Simulation summary

Crystal & Functional & Remark & Result \\
\hline
melt-quenched amorphous Ca$_{0.59}$Zr$_{0.2}$Mg$_{0.16}$P$_{0.05}$ & r2SCAN & a learned potential made the glass; the alloy has partly unmixed; this method failed its lab check & thermal conductivity κ at 100 K 2.03 W/(m K); thermal conductivity κ at 150 K 2.91 W/(m K); thermal conductivity κ at 200 K 3.78 W/(m K); thermal conductivity κ at 250 K 4.64 W/(m K); thermal conductivity κ at 400 K 7.24 W/(m K); thermal conductivity κ at 500 K 8.97 W/(m K) \\
glassy Si$_{0.53}$La$_{0.29}$Al$_{0.18}$O$_{1.77}$ & HSE06 & a learned potential made the glass & calculated electronic gap counting tail states 5.599 eV \\